DFT results

| Crystal | System | Method | Remark | Result |
|---|---|---|---|---|
| bare Cu2O(111) | ordered monolayer of the sulfonic acid C12H26O3S (R-SO3H → RSO3* + H*, R = dodecyl, H* on a surface anion), 3.23 molecules per nm², 1 per cell | optB88-vdW on rev-vdW-DF2 geometries | this kind of calculation missed its lab check; such changes were mostly too negative; a non-stoichiometric surface may be more stable; includes a rearrangement of the surface | ΔΦ (vacuum level shift, no band bending) -0.98 eV |
| bare W(110) | ordered monolayer of the alkyne C6H10 (R-C≡CH → RCC* + ½ H2, R = butyl), 3.54 molecules per nm², 1 per cell | optB88-vdW on rev-vdW-DF2 geometries | this kind of calculation missed its lab check; such changes were mostly too negative; noisy by about 0.05 eV | coating-induced work function change -1.06 eV |
| bare Mo(110) substrate | ordered monolayer of the carboxylic acid C12H24O2 (R-COOH → RCOO* + ½ H2, R = undecyl), 1-molecule cell, 4.77 molecules/nm² | optB88-vdW on rev-vdW-DF2 geometries | this kind of calculation missed its lab check; such changes were mostly too negative; noisy by about 0.05 eV; a carboxylate has bent over, and binds through its carbon too | coating-induced work function change -0.75 eV |
| bare (1̄11)-oriented monoclinic ZrO₂ surface | ordered monolayer of the sulfonic acid C12H26O3S (R-SO3H → RSO3* + H*, R = dodecyl, H* on a surface anion), 2-molecule cell, 4.51 molecules/nm² | optB88-vdW on rev-vdW-DF2 geometries | this kind of calculation missed its lab check; such changes were mostly too negative | ΔΦ (vacuum level shift, no band bending) -0.43 eV |
| bare Ru(0001) substrate | ordered monolayer of the alkyne C8H6 (R-C≡CH → RCC* + ½ H2, R = phenyl), 2-molecule cell, 4.54 molecules/nm² | r2SCAN+rVV10 on rev-vdW-DF2 geometries | this kind of calculation missed its lab check; such changes were mostly too negative | coating-induced work function change -1.26 eV |
| hydroxylated α-Al2O3(0001), with 15.3 bridging OH per nm² | ordered monolayer of the silanetriol C10H7F17O3Si (O-H* + R-Si(OH)3 → O-Si(OH)2R* + H2O, R = 1H,1H,2H,2H-perfluorodecyl), 3.41 molecules per nm², 2 per cell | BEEF-vdW on rev-vdW-DF2 geometries | this kind of calculation missed its lab check; such changes were mostly too negative; the silanes aren't cross-linked | ΔΦ (vacuum level shift, no band bending) 1.74 eV |
| bare anatase TiO2(101) | ordered monolayer of the carboxylic acid C13H10O2 (R-COOH → RCOO* + H*, R = biphenyl-4-yl, H* on a surface anion), 5.17 molecules per nm², 2 per cell | r2SCAN+rVV10 on rev-vdW-DF2 geometries | this kind of calculation missed its lab check; such changes were mostly too negative; protons moved, so the layer isn't quite the equation's product | ΔΦ (vacuum level shift, no band bending) -2.23 eV |
| bare Ta(110) | ordered monolayer of the thiol C4H10S (R-SH → RS* + ½ H2, R = butyl), 5.21 molecules per nm², 2 per cell | BEEF-vdW on rev-vdW-DF2 geometries | this kind of calculation missed its lab check; such changes were mostly too negative | coating-induced work function change -2.52 eV |
| bare Cu(111) | ordered monolayer of the phosphonic acid C4H11O3P (R-PO(OH)2 → RPO3* + H2, R = butyl), 4.55 molecules per nm², 1 per cell | optB88-vdW on rev-vdW-DF2 geometries | this kind of calculation missed its lab check; such changes were mostly too negative; noisy by about 0.05 eV | coating-induced work function change -1.14 eV |
| bare Co(0001) | ordered monolayer of the phosphonic acid C11H25O3P (R-PO(OH)2 → RPO3H* + ½ H2, R = undecyl), 3.17 molecules per nm², 1 per cell | r2SCAN+rVV10 on rev-vdW-DF2 geometries | this kind of calculation missed its lab check; such changes were mostly too negative | coating-induced work function change -1.10 eV |
| bare Ag(111) substrate | ordered monolayer of the phosphonic acid C12H27O3P (R-PO(OH)2 → RPO3H* + ½ H2, R = dodecyl), 1-molecule cell, 4.63 molecules/nm² | optB88-vdW on rev-vdW-DF2 geometries | this kind of calculation missed its lab check; such changes were mostly too negative; noisy by about 0.05 eV | coating-induced work function change -0.78 eV |
| bare (001)-oriented monoclinic WO₃ surface | ordered monolayer of the carboxylic acid C13H26O2 (R-COOH → RCOO* + H*, R = dodecyl, H* on a surface anion), 1-molecule cell, 1.84 molecules/nm² | optB88-vdW on rev-vdW-DF2 geometries | this kind of calculation missed its lab check; such changes were mostly too negative; protons moved, so the layer isn't quite the equation's product | ΔΦ (vacuum level shift, no band bending) -1.28 eV |